Simulation summary

We ran r2SCAN on lonsdaleite Ge and found that its root-mean-square displacement of germanium along the c axis at 298 K is 0.081 Å and its rms displacement of Ge perpendicular to c at 298 K is 0.085 Å.
When Cu3TaTe3Se (R3m) is calculated with r²SCAN+rVV10, the root-mean-square displacement of selenium along the c axis at 298 K is 0.094 Å and the rms displacement of Se perpendicular to c at 298 K is 0.106 Å.
When ZnFe(CO₃)₂ (P1̄, #2) is calculated with r²SCAN+U, the RMS atomic displacement (Zn, a axis, 298 K) is 0.082 Å, the root mean square displacement (RMSD) of Zn along the crystallographic b axis at 298 K is 0.081 Å, the root-mean-square displacement of zinc along the c axis at 298 K is 0.087 Å, the RMS atomic displacement (Fe, a axis, 298 K) is 0.076 Å, the root mean square displacement (RMSD) of Fe along the crystallographic b axis at 298 K is 0.076 Å and the root-mean-square displacement of iron along the c axis at 298 K is 0.082 Å.
We ran r²SCAN+U+rVV10 on Rb2LiCrI6 (C2/m) and found that its RMS atomic displacement (Cr, a axis, 298 K) is 0.136 Å, its root mean square displacement (RMSD) of Cr along the crystallographic b axis at 298 K is 0.135 Å, its root-mean-square displacement of chromium along the c axis at 298 K is 0.143 Å, its RMS atomic displacement (I, a axis, 298 K) is 0.177 Å, its root mean square displacement (RMSD) of I along the crystallographic b axis at 298 K is 0.176 Å and its root-mean-square displacement of iodine along the c axis at 298 K is 0.171 Å.
We ran r²SCAN+rVV10 on BaAgBiSe₃ (P2₁/m, #11) and found that its RMS atomic displacement (Bi, a axis, 298 K) is 0.117 Å, its root mean square displacement (RMSD) of Bi along the crystallographic b axis at 298 K is 0.109 Å, its root-mean-square displacement of bismuth along the c axis at 298 K is 0.122 Å, its RMS atomic displacement (Se, a axis, 298 K) is 0.119 Å, its root mean square displacement (RMSD) of Se along the crystallographic b axis at 298 K is 0.102 Å and its root-mean-square displacement of selenium along the c axis at 298 K is 0.109 Å.
We ran r2SCAN on kyawthuite (BiSbO₄) and found that its RMS atomic displacement (Bi, a axis, 298 K) is 0.079 Å, its root mean square displacement (RMSD) of Bi along the crystallographic b axis at 298 K is 0.079 Å, its root-mean-square displacement of bismuth along the c axis at 298 K is 0.077 Å, its RMS atomic displacement (Sb, a axis, 298 K) is 0.059 Å, its root mean square displacement (RMSD) of Sb along the crystallographic b axis at 298 K is 0.062 Å and its root-mean-square displacement of antimony along the c axis at 298 K is 0.051 Å.
We ran r2SCAN on Ca3Si2O7 (Ima2) and found that its RMS atomic displacement (O, a axis, 298 K) is 0.093 Å, its root mean square displacement (RMSD) of O along the crystallographic b axis at 298 K is 0.084 Å and its root-mean-square displacement of oxygen along the c axis at 298 K is 0.089 Å.
We ran r2SCAN on CuAlO(AsO4) (P21/c) and found that its RMS atomic displacement (Cu, a axis, 298 K) is 0.093 Å, its root mean square displacement (RMSD) of Cu along the crystallographic b axis at 298 K is 0.072 Å, its root-mean-square displacement of copper along the c axis at 298 K is 0.098 Å, its RMS atomic displacement (Al, a axis, 298 K) is 0.077 Å, its root mean square displacement (RMSD) of Al along the crystallographic b axis at 298 K is 0.074 Å and its root-mean-square displacement of aluminum along the c axis at 298 K is 0.074 Å.
When Y2MnScS6 (P21/c) is calculated with r2SCAN, the RMS atomic displacement (Sc, a axis, 298 K) is 0.089 Å, the root mean square displacement (RMSD) of Sc along the crystallographic b axis at 298 K is 0.091 Å, the root-mean-square displacement of scandium along the c axis at 298 K is 0.091 Å, the RMS atomic displacement (S, a axis, 298 K) is 0.092 Å, the root mean square displacement (RMSD) of S along the crystallographic b axis at 298 K is 0.090 Å and the root-mean-square displacement of sulfur along the c axis at 298 K is 0.097 Å.
We ran r²SCAN+U on Ba2Fe2O5 (Imma) and found that its RMS atomic displacement (O, a axis, 298 K) is 0.095 Å, its root mean square displacement (RMSD) of O along the crystallographic b axis at 298 K is 0.093 Å and its root-mean-square displacement of oxygen along the c axis at 298 K is 0.098 Å.
We ran r2SCAN on Sr₂ZnS₃ (Pnma, #62) and found that its RMS atomic displacement (Sr, a axis, 298 K) is 0.105 Å, its root mean square displacement (RMSD) of Sr along the crystallographic b axis at 298 K is 0.091 Å, its root-mean-square displacement of strontium along the c axis at 298 K is 0.103 Å, its RMS atomic displacement (Zn, a axis, 298 K) is 0.097 Å, its root mean square displacement (RMSD) of Zn along the crystallographic b axis at 298 K is 0.100 Å and its root-mean-square displacement of zinc along the c axis at 298 K is 0.099 Å.
When InSe2O5F (C2221) is calculated with r2SCAN, the RMS atomic displacement (O, a axis, 298 K) is 0.136 Å, the root mean square displacement (RMSD) of O along the crystallographic b axis at 298 K is 0.126 Å, the root-mean-square displacement of oxygen along the c axis at 298 K is 0.121 Å, the RMS atomic displacement (F, a axis, 298 K) is 0.135 Å, the root mean square displacement (RMSD) of F along the crystallographic b axis at 298 K is 0.139 Å and the root-mean-square displacement of fluorine along the c axis at 298 K is 0.115 Å.
We ran r²SCAN+rVV10 on NbF₄ (I4/mmm, #139) and found that its root-mean-square displacement of niobium along the c axis at 298 K is 0.104 Å, its rms displacement of Nb perpendicular to c at 298 K is 0.073 Å, its root-mean-square displacement of fluorine along the c axis at 298 K is 0.129 Å and its rms displacement of F perpendicular to c at 298 K is 0.134 Å.
When NiHf₂S₄ (Cm, #8) is calculated with r2SCAN, the RMS atomic displacement (Ni, a axis, 298 K) is 0.084 Å, the root mean square displacement (RMSD) of Ni along the crystallographic b axis at 298 K is 0.085 Å, the root-mean-square displacement of nickel along the c axis at 298 K is 0.092 Å, the RMS atomic displacement (Hf, a axis, 298 K) is 0.080 Å, the root mean square displacement (RMSD) of Hf along the crystallographic b axis at 298 K is 0.072 Å and the root-mean-square displacement of hafnium along the c axis at 298 K is 0.072 Å.
When Na2BeB2O5 (C2/c) is calculated with r2SCAN, the RMS atomic displacement (Na, a axis, 298 K) is 0.111 Å, the root mean square displacement (RMSD) of Na along the crystallographic b axis at 298 K is 0.117 Å, the root-mean-square displacement of sodium along the c axis at 298 K is 0.113 Å, the RMS atomic displacement (Be, a axis, 298 K) is 0.085 Å, the root mean square displacement (RMSD) of Be along the crystallographic b axis at 298 K is 0.079 Å and the root-mean-square displacement of beryllium along the c axis at 298 K is 0.104 Å.
We ran r2SCAN on ZnP₂N₄ (R3̄, #148) and found that its root-mean-square displacement of zinc along the c axis at 298 K is 0.061 Å, its rms displacement of Zn perpendicular to c at 298 K is 0.069 Å, its root-mean-square displacement of phosphorus along the c axis at 298 K is 0.048 Å, its rms displacement of P perpendicular to c at 298 K is 0.051 Å, its root-mean-square displacement of nitrogen along the c axis at 298 K is 0.061 Å and its rms displacement of N perpendicular to c at 298 K is 0.068 Å.
When La2P3N7 (C2/c) is calculated with r2SCAN, the RMS atomic displacement (La, a axis, 298 K) is 0.062 Å, the root mean square displacement (RMSD) of La along the crystallographic b axis at 298 K is 0.062 Å, the root-mean-square displacement of lanthanum along the c axis at 298 K is 0.063 Å, the RMS atomic displacement (P, a axis, 298 K) is 0.052 Å, the root mean square displacement (RMSD) of P along the crystallographic b axis at 298 K is 0.055 Å and the root-mean-square displacement of phosphorus along the c axis at 298 K is 0.050 Å.
We ran r2SCAN on FeB2 (Pnma) and found that its RMS atomic displacement (Fe, a axis, 298 K) is 0.042 Å, its root mean square displacement (RMSD) of Fe along the crystallographic b axis at 298 K is 0.042 Å, its root-mean-square displacement of iron along the c axis at 298 K is 0.042 Å, its RMS atomic displacement (B, a axis, 298 K) is 0.064 Å, its root mean square displacement (RMSD) of B along the crystallographic b axis at 298 K is 0.057 Å and its root-mean-square displacement of boron along the c axis at 298 K is 0.068 Å.
When CuCrSbO₆ (P4₂nm, #102) is calculated with r²SCAN+U, the root-mean-square displacement of copper along the c axis at 298 K is 0.052 Å, the rms displacement of Cu perpendicular to c at 298 K is 0.059 Å, the root-mean-square displacement of chromium along the c axis at 298 K is 0.050 Å, the rms displacement of Cr perpendicular to c at 298 K is 0.058 Å, the root-mean-square displacement of antimony along the c axis at 298 K is 0.049 Å and the rms displacement of Sb perpendicular to c at 298 K is 0.055 Å.
When Sn3W(PO4)6 (R3) is calculated with r2SCAN, the root-mean-square displacement of tin along the c axis at 298 K is 0.070 Å, the rms displacement of Sn perpendicular to c at 298 K is 0.067 Å, the root-mean-square displacement of tungsten along the c axis at 298 K is 0.064 Å, the rms displacement of W perpendicular to c at 298 K is 0.061 Å, the root-mean-square displacement of phosphorus along the c axis at 298 K is 0.077 Å and the rms displacement of P perpendicular to c at 298 K is 0.070 Å.
We ran r2SCAN on monoclinic Y₂MoO₆ and found that its RMS atomic displacement (O, a axis, 298 K) is 0.086 Å, its root mean square displacement (RMSD) of O along the crystallographic b axis at 298 K is 0.087 Å and its root-mean-square displacement of oxygen along the c axis at 298 K is 0.087 Å.
When Ba₂MgZrS₅ (Cmc2₁, #36) is calculated with r²SCAN+rVV10, the RMS atomic displacement (Ba, a axis, 298 K) is 0.090 Å, the root mean square displacement (RMSD) of Ba along the crystallographic b axis at 298 K is 0.106 Å, the root-mean-square displacement of barium along the c axis at 298 K is 0.116 Å, the RMS atomic displacement (Mg, a axis, 298 K) is 0.099 Å, the root mean square displacement (RMSD) of Mg along the crystallographic b axis at 298 K is 0.130 Å and the root-mean-square displacement of magnesium along the c axis at 298 K is 0.114 Å.
We ran r²SCAN+rVV10 on Ba₂ZnPN (P2₁/m, #11) and found that its RMS atomic displacement (Ba, a axis, 298 K) is 0.105 Å, its root mean square displacement (RMSD) of Ba along the crystallographic b axis at 298 K is 0.099 Å, its root-mean-square displacement of barium along the c axis at 298 K is 0.099 Å, its RMS atomic displacement (Zn, a axis, 298 K) is 0.093 Å, its root mean square displacement (RMSD) of Zn along the crystallographic b axis at 298 K is 0.100 Å and its root-mean-square displacement of zinc along the c axis at 298 K is 0.105 Å.
When CdI2-type TiCl₂ is calculated with r²SCAN+U+rVV10, the root-mean-square displacement of titanium along the c axis at 298 K is 0.130 Å, the rms displacement of Ti perpendicular to c at 298 K is 0.106 Å, the root-mean-square displacement of chlorine along the c axis at 298 K is 0.118 Å and the rms displacement of Cl perpendicular to c at 298 K is 0.117 Å.